Simulation summary

With PBEsol, we obtain for Fe3CoNi2Ge3 (Amm2) a formation energy of -0.16 eV/atom.

Calculations on SrY3In2 (Pmc2_1) with PET-OMAD-S (machine-learned potential) yield a lowest optical phonon at the zone centre (negative if imaginary) of 33.94 cm⁻¹.

Calculations on Bi substituting for Ge (Bi_Ge) in GeF2 (P2_12_12_1) (substitution level 1/8) with BEEF-vdW yield a calculated widest gap near the Fermi level of 2.092 eV and a calculated gap between filled and empty levels of 0.909 eV.

Calculations on neutral Ga on the Ge site (Ga_Ge) in GaGeSe (R-3m) (24-atom supercell, elemental reference states) with r2SCAN+D3(BJ) yield a formation energy of 0.53 eV.

Calculations on a neutral missing Zn atom (V_Zn) (site 8 of 8) in Zn8S5Se3 (R3m) (48-atom supercell, elemental reference states) with PET-MAD-S 1.6 (machine-learned potential) yield a formation energy of 4.14 eV.

With r2SCAN, we obtain for the (101) surface plane of TiNb2Ga2 (P4/mbm) (12.4 Å thick) a mean distance to the nearest neighbour of 2.596 Å, a distance between the film's outermost nuclei of 11.53 Å and a shortest distance between two atoms of 2.486 Å.

Calculations on a neutral missing N atom (V_N) (site 2 of 6) in Ga3AlN3P (P3m1) (48-atom supercell, elemental reference states) with HSE06 (remark: doubtful: it includes the strain energy of another functional's geometry) yield a formation energy of 5.70 eV.

With TM, we obtain for a neutral missing Nb atom (V_Nb) (site 5 of 6) in Nb6WC2N5 (P1) (28-atom supercell, elemental reference states) (remark: doubtful: it includes the strain energy of another functional's geometry) a formation energy of 5.42 eV.

With r2SCAN, we obtain for Sb substituting for Mo (site 1 of 2) in TaWMo2Se8 (Cm) (1 in 4) (remark: doubtful: it includes the strain energy of another functional's geometry) a substitution energy of 4.42 eV.

With mBEEF, we obtain for P substituting for O (P_O) (site 1 of 3) in USeO5 (P2_1/m) (substitution level 1/20) (remark: doubtful: it includes the strain energy of another functional's geometry) a substitution energy of 5.01 eV.

Calculations on the (100) surface plane of Y2Cu2O5 (C2/m) (5.7 Å thick) with PBEsol yield a density of states within about 0.2 eV of the Fermi level of 0.314 states/eV per atom.

With rMS-RPBEl, we obtain for Bi2S2Se (Immm) (remark: doubtful: it includes the strain energy of another functional's geometry) a formation energy of -0.21 eV/atom.